When TiWSi2C4 (space group #156) is calculated with SG4, the volume is 12 Å³ per atom.
When HgLi2SiTe4 (space group #121) is calculated with r2SCAN (remark: doubtful), the hole mass (harmonic mean over directions) is 1.014 m_e.
We ran rSCAN on AgCsPo (space group #129) and found that its electron effective mass is 0.12 electron masses.
We ran PBEsol on Sn8CoMn3 (space group #89) (remark: doubtful) and found that its volume is 19 Å³ per atom.
We ran r2SCAN on Ta2AlLuO8 (space group #44) (remark: without LO-TO splitting) and found that its highest zone-center phonon is 864 cm⁻¹.
We ran r2SCAN on Al6N5As (space group #157) and found that its formation energy is -1.3 eV per atom.
We ran HSE06 on NbTa3Na4O12 (space group #229) and found that its calculated band gap is 3.5 eV.
When Mo2Nb2SSe7 (space group #156) is calculated with rMS-RPBEl, the density of states within about 0.4 eV of the Fermi level is 0.386 states/eV per atom.
We ran LDA on Al3Ni2Ru (space group #123) and found that its density of states within about 0.2 eV of the Fermi level is 0.382 states/eV per atom.
When LiSrSF (space group #129) is calculated with r2SCAN, the electron effective mass is 0.56 electron masses.
When Ga2CdS3Se (space group #1) is calculated with r2SCAN, the calculated smallest direct gap is 2.465 eV.
We ran HSE06 on NaKAsH (space group #156) and found that its calculated band gap is 1.4 eV.
We ran HSE06+D3(BJ) on HfV3S3Se5 (space group Pm) (on the lattice of HfPt3S3Se5) and found that its magnetic moment is 0.3 μB per atom.
We ran rVV10 on MoTiS4 (space group #160) (-1.6% uniaxial strain along [1-100]) and found that its density of states within about 0.2 eV of the Fermi level is 0.313 states/eV per atom, its energy relative to the unstrained cell is 2.270 meV/atom and its uniaxial stress, positive in tension is -2.477 GPa.
When AuScC2 (space group #38) is calculated with HSE06, the calculated band gap is 0.0 eV.
We ran DD-r²SCANH on Zn2MgS3 (space group #156) (+1% biaxial strain in the (0001) plane) and found that its calculated band gap is 4.1 eV.
When Al2Ga2PAs3 (space group #42) is calculated with LDA, the volume is 22 Å³ per atom.
When Fr2PdH6 (space group Fm-3m) is calculated with optB86b-vdW, the lowest optical phonon at the zone centre (negative if imaginary) is 46.47 cm⁻¹.
We ran PBEsol on Rh3PtGa2 (space group P2/m) and found that its density of states within about 0.2 eV of the Fermi level is 0.686 states/eV per atom.
We ran TASK on In2AlBN4 (space group I-4) (+1% uniaxial strain along [110]) and found that its calculated band gap is 2.2 eV.
We ran MS-B86bl on Y4NS3 (space group #65) and found that its volume is 20 Å³ per atom.
When Zn3Pt2Sr (space group #191) is calculated with PBEsol, the bulk modulus is 108 GPa.
We ran HSE06 on Na2Cu2SnTe4 (space group C2/m) and found that its calculated band gap is 0.0 eV.
We ran PBEsol on CuAu2Ti (space group #99) and found that its elastic constant C33 is 202.1 GPa, its elastic constant C44 is 67.52 GPa, its largest spin moment on one atom is 0.417 μB, its Drude plasma energy (mean over directions) is 3.276 eV, its Drude plasma energy (in the basal plane) is 3.301 eV and its Drude plasma energy (along c) is 3.226 eV.
When LuCaNaH6 (space group #174) is calculated with PET-OMat-S (machine-learned potential) (remark: without LO-TO splitting), the highest zone-center phonon is 1218 cm⁻¹.
When rock-salt NbC (space group Fm-3m) is calculated with PBEsol, the density of states within about 0.4 eV of the Fermi level is 0.358 states/eV per atom.
When Ca3SiO5 (space group P-43m) is calculated with rigid-ion Morse (force field), the shear modulus (Hill average) is 34.81 GPa, the Young's modulus (Hill average) is 93.63 GPa, the elastic constant C11 is 126.3 GPa, the elastic constant C12 is 87.59 GPa, the elastic constant C44 is 51.58 GPa and the highest zone-centre vibration of the computed cell is 948.6 cm⁻¹. When Ca3SiO5 (phase not stated) is measured, the Young's modulus is 135 GPa.
We ran LDA on N (space group C2221) (remark: doubtful: the cell isn't fully relaxed) and found that its volume is 15 Å³ per atom.
When ZnCd5S4Te2 (space group #8) is calculated with HSE06, the volume is 28 Å³ per atom.
When Cu3S2 (space group #155) is calculated with LDA, the density of states within about 0.4 eV of the Fermi level is 0.691 states/eV per atom.
When GaY2Ag (space group Fm-3m) (on the lattice of MgY2Ag) is calculated with HSE06, the calculated band gap is 0.0 eV.
When Cu2Ru (space group #71) is calculated with MS1, the calculated band gap is 0.0 eV.